r2SCAN run on C2TaZr (R-3m), Ti_Zr defect, 1 in 8 finished: substitution energy = 0.3 eV
GAM run on MgCu2 (P63/mmc), Ag substituting for Mg, 1 in 12 (remark: doubtful: it includes the strain energy of another functional's geometry) finished: substitution energy = 0.3 eV